DFT results

harmonic transition-state theory on RPBE//rev-vdW-DF2 run on CH3CH2CH2CH2(ads) → CH3CH2CH2CH(ads) + H(ads) on the Ir(100) surface finished: lg(k_fwd/s⁻¹) at 200 °C = 12.6, lg(k_fwd/s⁻¹) at 300 °C = 12.7, lg(k_fwd/s⁻¹) at 400 °C = 12.8, log10 kb (s⁻¹ per site, unit coverages) at 300 °C = 7.9
harmonic transition-state theory on rev-vdW-DF2 run on reaction ZrCp2Cl2* → Zr(cyclo[CCHCHCHCH])CpCl2* + H* on Si-terminated ZrSi2(021) (axes c < a < b) (remark: this method missed its lab check on barriers; the barrier may be far too high, as the path may not begin at the reactant's lowest pose) finished: lg(k_fwd/s⁻¹) at 200 °C = 2.4, lg(k_fwd/s⁻¹) at 300 °C = 4.2, lg(k_fwd/s⁻¹) at 400 °C = 5.4, log10 kb (s⁻¹ per site, unit coverages) at 300 °C = -4.7, base-10 logarithm of the reactive sticking coefficient at 300 °C = -4.8